First-principles data

Calculations on N on O's site in BaSi(PO4)2 [C2/m] (site 8j at 0.02 0.25 0.33) with HSE06 (remark: further charges may be stable) yield a (0/-) CTL above the VBM of 2.72 eV and a (0/-) CTL below the CBM of 4.67 eV.
With r²SCAN, we obtain for the Ca_{Ga}–Zr_{Ga} pair in monoclinic gallia a (+/0) CTL above the VBM of -0.09 eV.
With HSE06, we obtain for the Mg_{Ga}–v_{Ga} pair in wurtzite gallium(III) nitride (remark: the host may rearrange around Mg_Ga–v_Ga(0); Mg_Ga–v_Ga can rearrange into a lower defect) a (0/-) CTL above the VBM of 1.21 eV and a (0/-) CTL below the CBM of 1.99 eV.
With r2SCAN with HSE06 band edges, we obtain for As on Si's site in BaSi2O5 [Pnma] a (+/-) CTL above the VBM of 3.69 eV and a (+/-) CTL below the CBM of 2.91 eV.
With r2SCAN+rVV10 with HSE06 band edges, we obtain for the point defect C_{Sb} in B3 aluminium antimonide a (0/-) CTL above the VBM of 0.06 eV and a (0/-) CTL below the CBM of 1.71 eV.
With DD-RSH-CAM, we obtain for the point defect N_{Se} in Ga3Cu3SiSe8 [No. 81] (4h position, fractional coordinates 0.25, 0.25, 0.39) (remark: further charges may be stable) a (0/-) CTL above the VBM of 1.25 eV and a (0/-) CTL below the CBM of 1.28 eV.
With r2SCAN with HSE06 band edges, we obtain for the point defect v_{Ag} in HfAg3F7 [No. 8] (at (0.01, 0.21, 0.6) on the 4b Wyckoff position) (remark: further charges may be stable) a (0/-) CTL above the VBM of 1.97 eV and a (0/-) CTL below the CBM of 1.53 eV.
Calculations on the point defect N_{O} in PtMgSr3O6 [No. 167] with DD-RSH-CAM yield a (+/0) CTL above the VBM of 1.85 eV, a (+/0) CTL below the CBM of 4.29 eV, a (0/-) CTL above the VBM of 3.25 eV and a (0/-) CTL below the CBM of 2.89 eV.
With r2SCAN with HSE06 band edges, we obtain for the point defect v_{Sb} in Cu3Y3Sb4 [No. 220] a (0/-) CTL above the VBM of 0.27 eV and a (0/-) CTL below the CBM of 0.36 eV.
With r2SCAN with HSE06 band edges, we obtain for the point defect v_{Nb} in B-niobia [No. 15] (remark: further charges may be stable) a (3+/2+) CTL above the VBM of 1.20 eV, a (3+/2+) CTL below the CBM of 2.87 eV, a (2+/0) CTL above the VBM of 1.38 eV, a (2+/0) CTL below the CBM of 2.69 eV, a (0/-) CTL above the VBM of 1.64 eV and a (0/-) CTL below the CBM of 2.43 eV.
With r2SCAN+rVV10 with HSE06 band edges, we obtain for the point defect N_{Te} in ordered W0.5Mo0.5TeSe [No. 187] a (0/-) CTL above the VBM of 0.53 eV and a (0/-) CTL below the CBM of 0.53 eV.
With HSE06, we obtain for the point defect v_{As} in barium orthoarsenate (Ba3(AsO4)2) [No. 166] (remark: further charges may be stable) a (2+/+) CTL above the VBM of 1.71 eV, a (2+/+) CTL below the CBM of 4.57 eV, a (+/-) CTL above the VBM of 3.17 eV, a (+/-) CTL below the CBM of 3.11 eV, a (-/3-) CTL above the VBM of 3.75 eV and a (-/3-) CTL below the CBM of 2.53 eV.
Calculations on the point defect Sb_{Ge} in Na8GeAs4 [No. 227] with HSE06 (remark: further charges may be stable) yield a (+/0) CTL above the VBM of 0.68 eV and a (+/0) CTL below the CBM of 0.02 eV.
With DD-RSH-CAM, we obtain for interstitial Sn in cubic BaSnO3 [Pm-3m] (remark: further charges may be stable) a (4+/3+) CTL above the VBM of 2.50 eV, a (4+/3+) CTL below the CBM of 1.20 eV, a (3+/2+) CTL above the VBM of 2.94 eV, a (3+/2+) CTL below the CBM of 0.76 eV, a (2+/+) CTL above the VBM of 3.67 eV and a (2+/+) CTL below the CBM of 0.03 eV.
With DD-RSH-CAM, we obtain for the point defect v_{O} in MoTeO6 [No. 148] (remark: further charges may be stable) a (2+/0) CTL above the VBM of 2.26 eV and a (2+/0) CTL below the CBM of 1.20 eV.
With HSE06, we obtain for Ho on Zn's site in Zn4Se3S [P-43m] (remark: 4f levels left out) a (+/0) CTL above the VBM of 2.56 eV and a (+/0) CTL below the CBM of 0.02 eV.